DFT results

formula	symmetry	system	theory	remark	result
otherwise H-passivated Si(110) surface	-	reaction GeH3SiH3(g) → GeH3* + SiH3* (dissociative adsorption) at two bonded surface atoms (bare Si and bare Si), 1.25 nm² surface cell	HSE06-D3(BJ)//r2SCAN+rVV10 with a CCSD(T) cluster correction	not checked against measurements	reactant adsorption energy (negative if bound) -0.55 eV; final-state energy referenced to the separated reactants -2.69 eV
gas-phase reaction HN(CH3)2 + Si(NH2)4 → NH3 + Si(NH2)3(N(CH3)2)	-	second reactant: a molecular model of an amino group; surface modeled: silicon nitride	ωB97X-D3(BJ)	-	298 K reaction entropy at 1 bar -9.0 J/(mol K); ΔZPVE from reactants to products -4.8 kJ mol⁻¹
4-methylamino-3-penten-2-one adsorbed on α-cristobalite SiO2(101) with 4.9 single silanols per nm²	-	coverage 0.61 per nm², intact	r2SCAN+rVV10	-	total Bader charge summed over the adsorbate atoms, net of nuclear charge 0.09 e; adsorbate-induced shift of the vacuum level -0.65 eV
first transition state in the aqueous oxidation of the Si-H bond of Si(OSiH3)(SiH3)(OH)-H (a cluster model of silicon with oxygen) by HO2⁻	-	3 further explicit waters, etchant at 1 mol/L, multistep oxidation; at this point: Si-O forms	B3LYP-D4/C-PCM	-	Si(central)–H(leaving) bond length 1.510 Å; magnitude of the imaginary frequency ν‡ 74 1/cm; interatomic distance r(Si-O) for the developing bond 2.228 Å; entering group–reaction centre–leaving group angle 180 deg
reaction Ir(MeCp)(cod)* + H* → Ir(cod)* + MeCpH* on Ir(111)	-	MeCpH: 1-methylcyclopentadiene, cod: 1,5-cyclooctadiene	rev-vdW-DF2	the saddle is only one stage's, and another may be higher; DFT didn't follow the whole path	breaking Ir-C bond distance at the TS 2.19 Å; C-H bond length in the transition state (forming bond) 1.38 Å; TS imaginary mode frequency with a frozen slab (absolute value) 590 1/cm; q_Bader(ads) at the TS 0.16 e; zero-point energy correction to the forward activation energy -0.01 eV
Rh	Fm-3m	free-standing 1.14 nm thick (100) film, 6 atomic layers, 300 K, current along [011]	PBEsol on rescaled r2SCAN geometries	not checked against measurements	Sharvin conductance per width GSh/W at a Fermi-level offset of -0.2 eV 27.8 G₀/nm; Sharvin conductance per width GSh/W at a Fermi-level offset of -0.1 eV 27.9 G₀/nm; Sharvin conductance per width GSh/W at a Fermi-level offset of +0.1 eV 26.5 G₀/nm; Sharvin conductance per width GSh/W at a Fermi-level offset of +0.2 eV 27.6 G₀/nm
free-standing pristine monolayer h-BN	-	-	r2SCAN+rVV10	-	HOMO energy relative to the vacuum level -6.04 eV; lowest unoccupied molecular orbital (LUMO) energy with respect to vacuum -0.84 eV
a free-standing (100) film of 6 cation layers cut from polar orthorhombic (Pca21) HfO2	-	polar axis c, at -1.5% biaxial strain, bare	LDA on r2SCAN+rVV10 geometries	not checked against measurements	surface formation energy (mean of both faces, relative to the equally strained crystal) 1.9 J m⁻²; E_rel (ref. bulk m-phase, P21/c, at zero strain) 543.1 meV per cation; energy of the equally strained parent crystal relative to the unstrained bulk monoclinic (P21/c) phase 49.3 meV per cation; absolute vacuum-level difference between the two surfaces 0.00 eV
a regular O atom near the interface of amorphous Al2O3 on amorphous In3GaZn2O8	-	0.4 Å into the amorphous Al2O3 from interface 2, total charge +1, reaction: O-H → H on another O, sought towards the channel's middle	r²SCAN	one path at one site in one model; only H's modes are counted; not checked against measurements	change in forward barrier height due to zero-point energy, for hydrogen -0.157 eV; zero-point energy correction to the forward activation energy, with deuterium -0.111 eV; ZPE correction to the reverse activation energy (H) -0.154 eV; ΔE_ZPE,rev (D) -0.109 eV; ΔZPE of reaction for H -0.002 eV; zero-point energy contribution to ΔE of reaction, with deuterium -0.001 eV
amorphous In-Ga-Zn oxide (In:Ga:Zn = 2:1:1)	-	Ga atom (bonded to 5 O and 1 H; to 5 O without the defect; 2.05 Å from the defect) at interstitial H (charge -1; as H on metal; nearest metals Zn at 1.5 Å, Ga at 2.1 Å, In at 2.6 Å, In at 3.2 Å and Ga at 3.5 Å)	LAK on r2SCAN geometries	such values missed their lab check; a learned potential made the glass; usually not the lowest form at this charge	NQCC C_Q for Ga-71 16.3 MHz
the reaction CHNH* → HCN* + H* on Sc/Si-terminated ScSi(010) (axes c < a < b)	-	-	optB88-vdW//rev-vdW-DF2	the same calculation in rev-vdW-DF2 missed its lab check	activation barrier relative to the adsorbed reactant 1.45 eV
bare TiN(100)	-	reaction GaMe3 → C3H8Ga* + H* (by C-H scission, with the H going to the surface's N; GaMe3 = trimethylgallium), 1.16 nm² cell, gas at 10 Pa	transition-state theory on optB88-vdW//r2SCAN+rVV10	r2SCAN+rVV10 missed its lab check on sticking probabilities; the product can fall back, so it assumes a further step that takes 1 s; with estimated vibrations	log10(net TOF / s⁻¹) at 150 °C, without competing reactions -14.9; log10(net TOF / s⁻¹) at 250 °C, without competing reactions -14.6; log10(net TOF / s⁻¹) at 350 °C, without competing reactions -14.7; log10(net TOF / s⁻¹) at 450 °C, without competing reactions -14.7
the gas-phase dissociative ionization e⁻ + BMe3(NCMe) → BMe2(NCMe)⁺ + CH3 + 2 e⁻	-	NCMe: acetonitrile	CCSD(T)//ωB97X-D3(BJ)	not checked against measurements	thermochemical reaction threshold ΔE(0 K) 8.47 eV
Hf0.5Zr0.5O2:La (Pca2₁, 6.25% cation-site substitution, 1.56% of O sites vacant for charge balance)	-	coherent with the (111) plane of the polar phase at +1% biaxial strain, in its own most stable orientation, one SQS supercell (Hf15Zr15La2O63)	HSE06 on r2SCAN+rVV10 geometries	not checked against measurements	offset of the highest occupied level from that of the polar Pca2_1 film, aligned at the anions 0.00 eV; anion-aligned conduction band edge, with the polar Pca21 film's conduction band edge as zero 0.00 eV
a-SiBCN containing 8 at.% H (Si28B24N54C8H10 cell)	-	over 5 supercells of 124 atoms each	PBE0-D3(BJ) on r2SCAN+rVV10 geometries	the glass is a bond-switching model; the gap may be that of defects	computed median energy gap at the Gamma point, counting tail states 4.09 eV
clean RuAl(110) surface	-	Al atom (bonded to H and N, and to 2 Ru of the surface) of intact adsorbed AlH3(NMe3), adsorbed at an areal density of 1.00/nm²	PBEsol ΔSCF on r2SCAN+rVV10 geometries	its lab check passed, but had no case like this; partly dissociated, with a bond stretched by over 18%	XPS chemical shift of Al 2p3/2 from the substrate component 1.04 eV
near-interface oxygen vacancy in a-Al2O3/a-SiO2	-	5.4 Å deep in the a-Al2O3 layer measured from interface 2, bonded to 2 Al	HSE06	one site in one model; a metastable level; the glass itself may hold the carrier; a nearby site is lower; a lower state of another sort isn't counted; includes a wider rearrangement of the stack; not converged with the cell's size; a lower structure may be missing; this method missed its lab check	Fermi level above the amorphous Al2O3 VBM at which charge states +2 and +1 have equal formation energy 5.00 eV; E_CBM(a-Al2O3) − ε(+2/+1) 0.44 eV; Fermi level above the amorphous SiO2 VBM at which charge states +2 and +1 have equal formation energy 5.49 eV; E_CBM(a-SiO2) − ε(+2/+1) 1.98 eV
amorphous In-Ga-Zn oxide (In:Ga:Zn = 1:1:4)	-	O atom (bonded to 1 Ga and 3 Zn at 1.87 to 2.04 Å), defect-free, quenched sample 1	r2SCAN with semicore states	such values missed their lab check; a learned potential made the glass; the sign means little, as η is near 1	¹⁷O quadrupolar coupling constant C_Q 1.61 MHz
interstitial O2 in amorphous InGaZnO_x (In:Ga:Zn = 5:1:6)	-	void-adjacent site, q = 0 geometry: triplet O2, d(O–Zn) = 2.27 Å, no metal bond on the second O	DD-PBE0	a learned potential made the glass; not checked against measurements, and a related check on crystals missed; one site in one model	(0/2-) thermodynamic transition level below the conduction band edge 0.87 eV; (0/1-) thermodynamic transition level below the conduction band edge 1.02 eV; (1-/2-) thermodynamic transition level below the conduction band edge 0.72 eV
gaseous SeMe⁺	-	triplet, cation of: methylselenium	ωB97X-D3(BJ)	-	Hirshfeld charge of the selenium atom 0.72 e; methyl ligand Hirshfeld charge q(Me) 0.28 e; Hirshfeld ρs(Se) 1.81; Hirshfeld spin population on the methyl ligand 0.19
the reaction Al(CH3CH(CH3)O)(CH3)2* → Al(CH3)2* + CH3CH(CH3)O* on Al-terminated γ-TiAl(110)	-	-	RPBE//rev-vdW-DF2	this method puts whole depositions too far uphill	ΔE of reaction with adsorbates at infinite separation 0.41 eV
interstitial H in amorphous In-Zn oxide (In:Zn = 2:1)	-	168-atom sample no. 5	DD-PBE0	a learned potential made the glass; not checked against measurements	+1/-1 charge-state transition level measured downward from the CBM (each charge at its preferred site, non-hydride configurations excluded at -1) -0.83 eV; energy of the conduction band minimum relative to the (+1/-1) transition level, between each charge state's most favourable site -0.75 eV
amorphous In-Ga oxide (In:Ga = 1:1)	-	Ga atom (bonded to 5 O; 2.91 Å from the defect) at interstitial H (charge -1; as a hydroxyl; nearest metals In at 2.7 Å, In at 2.7 Å, Ga at 2.9 Å, In at 3.0 Å and In at 3.0 Å)	LAK on r2SCAN geometries	such values missed their lab check; a learned potential made the glass; metals trap two of the electrons, and in HSE06 such forms are almost never as stable as charge +1	NQCC C_Q for Ga-71 20.1 MHz
aqueous oxidation of the Si-Si bond of SiH2-SiH2 in the ring SiH2(SiH2)5 (a cluster model of amorphous silicon) by HO2⁻	-	microsolvated by 3 additional H2O, c(etchant) = 1 mol/L, oxidation in multiple steps	B3LYP-D4/C-PCM	this method missed its lab check	ΔG at 25 °C from the lower to the upper of the two points defining the ωB97M-V barrier 60.0 kJ mol⁻¹
In5Bi3	I4/mcm	r2SCAN structure	r2SCAN with spin–orbit coupling + Boltzmann transport with a constant relaxation time	the same calculation in r2SCAN missed its lab check on Hall coefficients for a constant mean free path; without dispersion, so weakly bound layers or chains may lie too far apart; a component's sign depends on the scattering that is assumed; may not be converged	ordinary Hall coefficient R0 at 295 K in a weak field parallel to a (negative for electron-like carriers) -18.3 ×10⁻¹⁰ m³/C; low-field ordinary RH (295 K, H ∥ c) 9.11 ×10⁻¹⁰ m³/C; direction-averaged ordinary low-field Hall coefficient RH at 295 K (negative for electrons) -9.19 ×10⁻¹⁰ m³/C
beta-Ga2O3	C2/m	Al on Ga's site, tetrahedral Ga site, neutral, 1e20 defects/cm³	PBEsol (partly with r2SCAN force constants) + T-matrix and Boltzmann transport	the same calculation in r2SCAN missed its lab check	average inverse relaxation time for phonon-defect scattering at 1.5 THz 0.23 ns⁻¹; average inverse relaxation time for phonon-defect scattering at 2 THz 0.95 ns⁻¹; average inverse relaxation time for phonon-defect scattering at 3 THz 5.0 ns⁻¹; average inverse relaxation time for phonon-defect scattering at 4 THz 20 ns⁻¹; average inverse relaxation time for phonon-defect scattering at 6 THz 55 ns⁻¹
thermal ALD of NiSi on Ni/Si-terminated NiSi(111) from Ni(iPr-amd)2, then SiH3CH3	-	doses: 10 Pa for 2 s then 100 Pa for 10 s, with 5 s purges, iPr-amd: N,N'-diisopropylacetamidinate	a mean-field microkinetic model on r2SCAN+rVV10//rev-vdW-DF2 (worse than guessing on published processes)	this model missed its lab check; growth from the precursor alone may be false; the precursor already loosens a ligand as it lands; the model has no sink for the precursor's carbon, so any that stays limits growth; no growth of NiSi, with solid SiC favoured; that may be false, as this functional puts deposition too far uphill	net Ni atom uptake per ALD cycle at 100 °C 0.00 atoms/nm²; net Si atom uptake per ALD cycle at 100 °C 0.00 atoms/nm²; net Ni atom uptake per ALD cycle at 400 °C 0.00 atoms/nm²; net Si atom uptake per ALD cycle at 400 °C 0.00 atoms/nm²
organosilicate glass (SiCOH) with 25% of its bridges as Si-CH2-Si (Si32C16O48H32 model)	-	reaction Si-C + HCl → Si-Cl + H-C of one molecule with one Si-C bond, attack on Si bonded to 1 O and 3 C, cleaving one 1.9 Å bond to C that carries 2 H and 2 Si, at 108°, 109° and 117° to that bond, site chosen for low product energy	transition-state theory on r2SCAN+rVV10	not checked against measurements; the glass is a bond-switching model; no tunnelling or back reaction	log10 prefactor (s⁻¹, incl. ZPE term, 25 °C) 14.1; base-10 logarithm of the unimolecular rate constant in s⁻¹ for reaction of the pre-reactive complex at 400 °C -3.6; common logarithm of the rate per bond in s⁻¹ at sorption equilibrium with 1 bar of gas at 400 °C -9.6; log10 prefactor (s⁻¹, incl. ZPE term, 400 °C) 13.5; base-10 logarithm of the unimolecular rate constant in s⁻¹ for reaction of the pre-reactive complex at 900 °C 3.5; common logarithm of the rate per bond in s⁻¹ at sorption equilibrium with 1 bar of gas at 900 °C -2.9
the gas-phase dissociative ionization e⁻ + MoF4Cl → MoF3Cl⁺ + F + 2 e⁻	-	-	B2GP-PLYP-D3(BJ)//ωB97X-D3(BJ)	not checked against measurements	thermochemical reaction threshold ΔE(0 K) 13.12 eV
Ru3Sn7 intermetallic	Im-3m	r2SCAN-optimized geometry	r2SCAN with spin–orbit coupling	-	areal ballistic conductance for transport normal to the (001) plane 0.268 ×10¹⁵ S/m²; areal ballistic conductance for transport normal to the (110) plane 0.264 ×10¹⁵ S/m²; areal ballistic conductance for transport normal to the (111) plane 0.268 ×10¹⁵ S/m²
excess Al atom in BPSG with B:P:Si = 3:2:14	-	q = 0, mean over supercells	r²SCAN	the glass is a bond-switching model	Bader net charge qB of Al at the initial site of the migration path 2.59 e; initial-state total magnetic moment for migration 1 μB; distance from Al to its nearest atom at the start of migration 1.71 Å; deformation energy of the glass, initial site of the hop 10.02 eV
AlN(0001), with NH2 on three in four of the top Al atoms and NH3 on the rest, carrying the product of N-H* + MoOCl4 → N-MoOCl3* + HCl	-	reaction MoOCl3* + H2 → MoHOCl2* + HCl, 1.00 nm² cell	ωB97M-V//r2SCAN+rVV10	not checked against measurements; the polar slab has an unscreened field; the precursor's own reaction is doubtful; the reference surface relaxed to a lower form	barrier height measured from the adsorbed state 1.24 eV; transition-state level, with the zero of energy at the separated reactants 1.12 eV; ΔE_rxn (separated reactants → adsorbed products) 0.96 eV; net reaction energy with reactants and products at infinite separation 1.19 eV; by-product desorption energy 0.23 eV